Calculated properties

DFT-r2SCAN run on sodium hydrogen sulfate (NaHSO4) (space group P1) finished: density = 2.52 g/cm³, cohesive energy = 4.13 eV/atom; vs lab value: NaHSO4 (P-1): cohesive energy 651.4 kcal/mol (standard atomization enthalpy); NaHSO4 (triclinic, P-1): density 2.435 g/cm³
r²SCAN+U run on yttrium chromate(VI) (Y2Cr3O12) (space group P-4), ISPIN = 1 finished: density = 2.59 g/cm³
DFT-r2SCAN run on Co3InGe2 (space group P6/mmm) finished: formation energy = -0.05 eV/atom
DFT-r2SCAN run on lithium monophosphide (LiP) (space group Pna2_1) finished: density = 1.96 g/cm³, cohesive energy = 3.02 eV/atom; vs lab value: LiP (LiAs type, P21/c): density 2.022 g/cm³ (single crystal, X-ray density, X-ray diffraction)
r²SCAN+U run on Co5O8H2 (space group P2/m) finished: density = 5.53 g/cm³, energy above competing phases = 67 meV/atom
DFT-r2SCAN run on Ag5Bi3O12 (space group R-3) finished: net magnetic moment = 0.00 μB/atom
DFT-r2SCAN run on Th2RuRhGe2 (space group Imm2) finished: volume = 21.5 Å³/atom
r²SCAN+U+V (U and V by linear response) run on trimanganese tetraoxide (Mn3O4) (space group I4_1/amd), element: Mn finished: band gap by r2SCAN+U+V = 2.33 eV